rev-vdW-DF2 run on W3MoTe8 (space group Pmm2), +1.5% biaxial strain in the (010) plane finished: cell parameter a = 3.589 angstrom, b lattice parameter = 13.99 angstrom, lattice parameter c = 6.217 angstrom, crystallographic density D_x = 8.875 g/cm3, mean nearest-neighbour distance = 2.744 angstrom, shortest Mo nearest-neighbour distance = 2.742 angstrom